Computed values

PBEsol on r2SCAN+rVV10 geometries gives a polar orthorhombic Hf₀.₅Zr₀.₅O₂(111) thin film (space group Pca2_1) with platinum (111) top and bottom electrodes shorted together (6 cation planes thick, ordered alloy, fcc Pt strained to fit the film, abrupt single-domain model, polarization counted from cubic fluorite, with 1/2 N added for each outermost cation at its top interface, polarized away from the top interface) (remark: not checked against measurements; an electrode reconstructed; an electrode reconstructed in the reference capacitor; includes any change in the interface's reconstruction) an energy of the N-enriched interface relative to the stoichiometric one (N₂ reservoir at 0 K, no corrections) of 0.85 eV per N added.